HfO2 (space group Pca21), C on O's site, on the 4a site with 4 Hf + 3 O neighbours at a mean 2.33 Å, in the growth that favours it most, with chemical potentials relative to the elements of 0 eV for C and -4.59 eV for O
functional: r²SCAN with HSE06 band edges
remark: not checked against measurements
E_form at the VBM (q = +4): -6.38 eV
E_form at the VBM (q = +3): -3.77 eV
E_form at the VBM (q = +1): 1.71 eV
E_form at the VBM (q = -1): 7.54 eV
E_form at the VBM (q = -2): 10.63 eV

ZnInGaO4 (space group R3m), Ir on Ga's site, in the growth that favours it most, with chemical potentials relative to the elements of 0 eV for Ir and -3.27 eV for Ga
functional: r²SCAN with HSE06 band edges
remark: not checked against measurements
E_form at the VBM (q = +2): -0.42 eV
E_form at the VBM (q = +1): 0.66 eV
E_form at the VBM (q = 0): 2.64 eV
E_form at the VBM (q = -1): 5.52 eV
formation energy with the Fermi level at midgap: 2.17 eV

monoclinic As2Se3 (space group #12), phosphorus substituting for arsenic, on the 4i site with 3 Se neighbours at a mean 2.47 Å, in the growth that favours it most, with chemical potentials relative to the elements of -0.14 eV for P and -0.28 eV for As
functional: r²SCAN+rVV10 with HSE06 band edges
remark: not checked against measurements
E_form at the VBM (q = 0): 0.20 eV
E_form at the VBM (q = -2): 1.99 eV
E_form at the VBM (q = -3): 3.48 eV
E_form at the VBM (q = -4): 3.90 eV
formation energy with the Fermi level at midgap: 0.20 eV

β-Si3N4 (space group #176), chromium at an interstitial site, in the growth that favours it most, with chemical potentials relative to the elements of 0 eV for Cr
functional: r²SCAN with HSE06 band edges
remark: a lower state may be missing; not checked against measurements
E_form at the VBM (q = +2): -1.50 eV
E_form at the VBM (q = +1): 0.27 eV
E_form at the VBM (q = 0): 5.39 eV
E_form at the VBM (q = -1): 10.50 eV
E_form at the VBM (q = -2): 16.02 eV
E_form at the VBM (q = -3): 20.87 eV

2H-WS2, beryllium substituting for tungsten, in the growth that favours it most, with chemical potentials relative to the elements of -2.47 eV for Be and -2.74 eV for W
functional: r²SCAN+rVV10 with HSE06 band edges
remark: the defect may not keep this charge in a larger cell; not checked against measurements
E_form at the VBM (q = +2): 4.99 eV
E_form at the VBM (q = +1): 4.58 eV

3C-SiC (space group F-43m), In on Si's site, in the growth that favours it most, with chemical potentials relative to the elements of 0 eV for In and -0.59 eV for Si
functional: r²SCAN with HSE06 band edges
remark: not checked against measurements
E_form at the VBM (q = 0): 4.20 eV
E_form at the VBM (q = -1): 4.79 eV
formation energy with the Fermi level at midgap: 3.68 eV

tetragonal HfSiO4 (space group #141), gallium substituting for silicon, in the growth that favours it most, with chemical potentials relative to the elements of -3.57 eV for Ga and -7.1 eV for Si
functional: r²SCAN with HSE06 band edges
remark: not checked against measurements
E_form at the VBM (q = +1): 3.35 eV
E_form at the VBM (q = -1): 3.75 eV
E_form at the VBM (q = -3): 17.66 eV
formation energy with the Fermi level at midgap: 0.13 eV

3R-MoS2 (space group R3m), interstitial Zn, in the growth that favours it most, with chemical potentials relative to the elements of -0.46 eV for Zn
functional: r²SCAN+rVV10 with HSE06 band edges
remark: a lower state may be missing; not checked against measurements
E_form at the VBM (q = +2): 0.55 eV
E_form at the VBM (q = +1): 1.25 eV
E_form at the VBM (q = 0): 2.26 eV
formation energy with the Fermi level at midgap: 1.96 eV